Compound  System  Method  Remark  Initial-state gallium 1s core-electron binding energy minus its mean value in the film without defects [eV]  Ga 1s binding energy shift in the initial-state approximation, relative to the same atom without the defect [eV]
amorphous phase of In-Ga-Zn-O with 1:4:1 cation stoichiometry  Ga atom (bonded to 5 O; 3.48 Å from the defect) at an O vacancy (charge 0; the missing O was bonded to 1 In, 2 Ga and 1 Zn; nearest metals Ga at 1.5 Å, Zn at 1.7 Å, Ga at 2.3 Å, In at 2.3 Å and Ga at 3.5 Å)  DFT (r2SCAN)  not checked against measurements; a learned potential made the glass; with the core hole its sign may differ  -0.24  0.04
amorphous Ga-Zn oxide (Ga:Zn = 1:1)  Ga atom (bonded to 4 O; 3.83 Å from the defect) at an O vacancy (charge +2; the missing O was bonded to 1 Ga and 3 Zn; nearest metals Ga at 2.2 Å, Zn at 2.7 Å, Zn at 2.8 Å, Zn at 2.8 Å and Zn at 3.1 Å)  DFT (r2SCAN)  not checked against measurements; a learned potential made the glass; includes a lasting rearrangement of the glass; without the cell's charged background, about 0.2 eV higher per unit of positive charge; with the core hole its sign may differ  0.07  0.04
non-crystalline Ga-Zn oxide of metal composition Ga:Zn = 5:1  Ga atom (bonded to 4 O; 3.27 Å from the defect) at an O vacancy with one H 2.1 Å away (charge -1; as H on metal; the missing O was bonded to 3 Ga; the metals nearest to the vacant site are Ga at 1.5 Å, Ga at 1.7 Å, Ga at 2.5 Å, Ga at 3.5 Å and Zn at 3.5 Å)  DFT (r2SCAN)  not checked against measurements; a learned potential made the glass; metals trap two of the electrons; without the cell's charged background, about 0.2 eV higher per unit of positive charge; with the core hole its sign may differ  -0.17  -0.35
amorphous In-Ga oxide (In:Ga = 1:2)  Ga atom (bonded to 4 O; 3.37 Å from the defect) at an O vacancy holding one H (charge -1; as H on metal; the missing O was bonded to 1 In and 3 Ga; nearest metals Ga at 1.7 Å, Ga at 1.9 Å, Ga at 2.2 Å, In at 2.5 Å and Ga at 3.4 Å)  DFT (r2SCAN)  not checked against measurements; a learned potential made the glass; it may ionize in a larger cell; metals trap two of the electrons, and in HSE06 such forms are almost never as stable as charge +1; without the cell's charged background, about 0.2 eV higher per unit of positive charge; with the core hole its sign may differ  0.38  0.09
non-crystalline Ga-Zn oxide of metal composition Ga:Zn = 2:1  Ga atom (bonded to 4 O; 3.75 Å from the defect) at an O vacancy (charge +2; the missing O was bonded to 2 Ga and 1 Zn; nearest metals Zn at 2.4 Å, Ga at 2.5 Å, Ga at 2.8 Å, Ga at 2.9 Å and Zn at 3.3 Å)  DFT (r2SCAN)  not checked against measurements; a learned potential made the glass; without the cell's charged background, about 0.2 eV higher per unit of positive charge; with the core hole its sign may differ  -0.11  0.05
non-crystalline Ga2O3  Ga atom (bonded to 5 O; 2.46 Å from the defect) at interstitial H (charge +1; as a hydroxyl; nearest metals Ga at 2.5 Å, Ga at 2.5 Å, Ga at 2.7 Å, Ga at 2.9 Å and Ga at 3.1 Å)  DFT (r2SCAN)  not checked against measurements; a learned potential made the glass; without the cell's charged background, about 0.2 eV higher per unit of positive charge; with the core hole its sign may differ  0.07  0.42
non-crystalline In-Ga oxide of metal composition In:Ga = 1:5  Ga atom (with a share of the trapped electrons; neighbours O at 1.89, 1.91 and 1.92 Å; nearest metal Ga at 2.44 Å; 4.76 Å from the defect) at interstitial H (charge -1; as a hydroxyl; nearest metals Ga at 2.2 Å, In at 2.6 Å, Ga at 2.8 Å, Ga at 2.8 Å and Ga at 3.1 Å)  DFT (r2SCAN)  not checked against measurements; a learned potential made the glass; metals trap two of the electrons, and in HSE06 such forms are almost never as stable as charge +1; includes a lasting rearrangement of the glass; without the cell's charged background, about 0.2 eV higher per unit of positive charge; with the core hole its sign may differ  -0.38  -0.41
non-crystalline In-Ga oxide of metal composition In:Ga = 3:1  Ga atom (bonded to 5 O; 3.98 Å from the defect) at an O vacancy holding one H (charge +1; as H on metal; the missing O was bonded to 3 In and 1 Ga; nearest metals In at 2.1 Å, In at 2.1 Å, Ga at 2.4 Å, In at 2.6 Å and In at 3.6 Å)  DFT (r2SCAN)  not checked against measurements; a learned potential made the glass; without the cell's charged background, about 0.2 eV higher per unit of positive charge; with the core hole its sign may differ  -0.01  -0.04